DFT results

compound & case & functional & remark & result \\
\hline
(101) surface of α-cristobalite SiO₂ with a single-silanol density of 4.9 nm⁻² & C atom (in a molecule with no bond to the surface; bonded to 2 H and 2 C; one of 2 alike) of intact adsorbed BuOH, at a coverage of 0.61/nm² & PBEsol ΔSCF on r2SCAN+rVV10 geometries & not checked against measurements & core-level C 1s binding-energy shift (relative to C bonded to 2 H and 2 C in gaseous BuOH, a mean over 2 such atoms) -0.23 eV \\
bare m-ZrO₂(1̄11) surface & C atom (bonded to O and 2 C, and to O of the surface) of intact adsorbed acetone, at a coverage of 0.75/nm² & HSE06 ΔSCF on r2SCAN+rVV10 geometries & not checked against measurements; a bond of the surface opens & core-level C 1s binding-energy shift (relative to C bonded to O and 2 C in gaseous acetone) -1.17 eV \\